First-principles data

When N on O's site next to interstitial Cu in α-quartz SiO2 (space group P3221) (charge +2, C1 symmetry, local vibrational mode: the only one, in a phonon gap) is calculated with RPBE at r2SCAN's lattice (remark: its lab check passed, but had no case like this), the harmonic frequency is 934 cm-1.
We ran LAK on r2SCAN geometries on an O atom (neighbours Ga at 1.88 Å (which has 4 O), Zn at 1.96 Å (4 O), In at 2.22 Å (6 O), In at 2.33 Å (5 O); 4.13 Å from the defect) at an O vacancy holding one H (charge 0; as H on metal; the missing O was bonded to 2 In, 1 Ga and 1 Zn; nearest metals Zn at 1.9 Å, Ga at 2.0 Å, In at 2.1 Å, In at 2.2 Å and Ga at 3.7 Å) in amorphous InGaZnO_x (In/Ga/Zn molar ratio 3/1/2) (remark: a learned potential made the glass; it may ionize in a larger cell; this form is never the stable one in HSE06) and found that its l = 0 component of the spin population in the atom's PAW augmentation sphere is 0.006 electrons and its p-orbital spin population in the atom's PAW sphere is 0.037 electrons.
We ran r2SCAN on an extra Co atom in hydrogenated amorphous silicon carbide (SiC:H) with 42% H (charge -1, Fermi level at mid-gap, mean over cells' lowest sites) (remark: not checked against measurements; the glass is a bond-switching model; the glass settled further in some cells) and found that its insertion energy relative to bulk Co is 1.68 eV and its E$_{sol}$ (ref. free Co atom) is -2.94 eV.
We ran rev-vdW-DF2 on the reaction CH3C(CH)OH* → CH3C(CH)O* + H* on Si-terminated NiSi2(111) and found that its TS O···H distance (bond cleavage) is 1.29 Å, its rigid-slab imaginary frequency at the first-order saddle point, given as a positive number is 1354 cm-1, its Q$_{ads}$^TS (Bader, net) is -1.11 e and its zero-point energy correction to the forward activation energy is -0.19 eV.